We ran MACE-MPA-0 (machine-learned potential) on Al1 Ga1 In2 O6 in R3 (remark: doubtful: the cell and its end members may not have kept one structure) and found that its formation energy referenced to the R3c phases of InAlO₃ and InGaO₃ is 2.118 meV atom⁻¹.

When As2 Ga2 In3 P3 in Cm is calculated with r²SCAN, the calculated largest spacing between adjacent energy levels near the Fermi level is 0.660 eV and the calculated energy gap between occupied and unoccupied states is 0.660 eV.

When a (001)-oriented film of In (thickness ~7 Å, Fe replacing the outermost In atoms) is calculated with GGA-PBEsol (remark: doubtful), the electronic density of states near the Fermi level (within about 0.2 eV) is 0.906 states/eV per atom.

We ran LDA on Li substituting for Cd (site 2 of 3) in MgCd3Zn2S6 in P3m1 (1 in 9) (remark: doubtful) and found that its net spin magnetic moment per cell is 0.000 μB and its maximum site-projected spin moment is 0.000 μB.

When a (010) slab of B2 Nb1 Ta1 in Amm2 (d_slab = 4.9 Å) is calculated with GGA-PBEsol, the vacuum work function is 4.10 eV.

We ran GGA-PBEsol on rock-salt TiN in Fm-3m and found that its electronic density of states near the Fermi level (within about 0.2 eV) is 0.422 states/eV per atom and its mean Fermi velocity ⟨vF⟩ is 7.067 10⁵ m/s.

When Ag1 Cu1 In4 in I422 is calculated with GGA-PBE, the E_form is 0.00 eV/atom.

When Ga5AlN5P in R3 is calculated with GGA-PBEsol, the lattice parameter a is 5.682 Å and the c-axis length is 16.02 Å.

When a nanosheet of P2 Te4 Ti1 Zr3 is calculated with GGA-PBEsol, the electronic density of states near the Fermi level (within about 0.4 eV) is 0.416 states/eV per atom and the E_mix (reference: Ti₂Te₂P and Zr₂Te₂P sheets of the same type) is 12.03 meV atom⁻¹.

We ran PW91 on the (001) surface of CoNiSi2 in P21 (4.4 Å film) and found that its vacuum work function is 4.63 eV.

When a nanosheet of As3 H5 O10 in P1̄ (1L) is calculated with r2SCAN+D4, the hole effective mass (harmonic mean over directions) is 3.934 m0.

We ran HSE06@PBE on a (110) slab of Ge2 Si1 Sn1 in I4̄2d (8.3-Å-thick slab passivated with hydrogen) and found that its electron affinity (EA) is 3.31 eV.

When a (112̄0)-oriented film of N1 Nb1 (around 7 Å in thickness) is calculated with optB86b-vdW, the calculated Eg is 0.00 eV.

We ran r²SCAN on Ga1 In1 Sb2 in P3m1 (remark: doubtful) and found that its arithmetic mean of the Voigt and Reuss shear moduli is 25.47 GPa, its Hill Young's modulus EH is 64.71 GPa, its stiffness matrix element C11 is 81.89 GPa, its stiffness matrix element C12 is 33.58 GPa, its stiffness matrix element C13 is 22.09 GPa and its stiffness matrix element C33 is 103.4 GPa.

When NaLiSc4Au2O8 in P-1 is calculated with GGA-PBE, the density ρ is 5.427 g/cm3, the mean distance to the closest neighbouring atom is 2.032 Å, the lattice parameter a is 6.403 Å, the b-axis lattice constant is 6.487 Å, the c-axis length is 6.494 Å and the mean interatomic distance between sodium and its 2 nearest neighbouring atoms is 2.124 Å.

We ran GGA-PBEsol on a (112̄0) slab of B1 C1 Mg1 in P6̄m2 (d_slab = 10.0 Å) and found that its γ_surf is 1.74 J/m².